Compound	System	Functional	Remark	Result
O₂ interstitial in amorphous In-Zn oxide with a cation ratio of In:Zn = 1:1	at a site beside a void where it rests at charge 0 as a triplet O2 molecule, with O bonded to no metal, and O bonded to no metal, Fermi level at the conduction band minimum, against O2 gas	HSE06	a learned potential made the glass; not checked against measurements, and a related check on crystals missed; without dispersion; one site in one model	formation energy in charge state 0 2.64 eV; formation energy in charge state -1 0.57 eV; formation energy in charge state -2 0.62 eV
amorphous Ta2O5 with 4.7 OH per nm²	reaction [C2H5O]* + MoCl5 → Cl* + [C2H5O]MoCl4 at a full inhibitor layer of ethanol (bound by EtOH + OH* → C2H5O* + H2O; 4.7 per nm²), 1.27 nm² cell	optB88-vdW//r²SCAN+rVV10	not checked against measurements; one patch of a glass that a learned potential made; the slab has a lower form	ΔE, separated reactants → separated products -0.07 eV
In-Ga-Zn oxide (amorphous, 2:3:1 metal atomic ratio)	In atom (bonded to 6 O at 2.08 to 2.29 Å), defect-free, quenched sample 1	LAK on r²SCAN geometries	such values missed their lab check, which had only other elements; a learned potential made the glass	C_Q (e²qQ/h) of ¹¹⁵In -237 MHz
Ru(0001), with a quarter layer of O in hcp hollows (2×2)	Cl atom (in Cl3MoO; bonded to Mo, and to Ru of the surface; one of 2 alike) of reacted MoOCl4 (split into Cl3MoO (on O and Ru) and Cl (on Ru)), coverage 0.99 per nm²	r²SCAN ΔSCF on r²SCAN+rVV10 geometries	its lab check passed, but had no case like this; other products may be lower	Cl 2p3/2 binding energy (referenced to the Fermi level, calibrated to one measured line) 198.25 eV
gaseous Fe(C4H6)	name: (butadiene)iron	ωB97M-V without VV10//ωB97X-D3(BJ)	not checked against measurements	static electronic polarizability (α_xx + α_yy + α_zz)/3 13.8 Å³
dissociation of adsorbed Si₃H₈ into adsorbed SiH₃SiH₂ and adsorbed SiH₃ on the Ru/Si-terminated (110) surface of CsCl-type RuSi	-	harmonic transition-state theory on RPBE//rev-vdW-DF2	an adsorbate has partly split; the barrier may be too low, as DFT didn't follow the whole path; it probably has a faster way to split	base-10 logarithm of the forward reaction rate constant in s⁻¹ at 200 °C 1.8; base-10 logarithm of the forward reaction rate constant in s⁻¹ at 300 °C 3.9; base-10 logarithm of the forward reaction rate constant in s⁻¹ at 400 °C 5.3
amorphous oxide of In and Zn in the atomic ratio 1:3	O atom (bonded to 1 In and 3 Zn at 1.94 to 2.11 Å), defect-free, quenched sample 1	HSE06 on r²SCAN geometries	such values missed their lab check; a learned potential made the glass	¹⁷O NMR quadrupolar coupling parameter C_Q 4.48 MHz
BI3 adsorbed on Cu(111)	-	rev-vdW-DF2	some starts fell apart, so it may be short-lived	shortest I–Cu bond length between adsorbate and surface 2.83 angstrom; shortest B–Cu bond length between adsorbate and surface 2.19 angstrom; longest I-B bond length in the adsorbate 2.38 angstrom